DFT results

F6 Zn1 in P-1 by r2SCAN+rVV10 => mean Bader basin volume (Zn) 9.1 Å³, mean Bader basin volume (F) 13.1 Å³